DFT results

formula; symmetry; theory; resistivity times mean free path along worst axis [×10⁻¹⁶ Ω m²]
YNi₄B; P6/mmm; r²SCAN; 26.3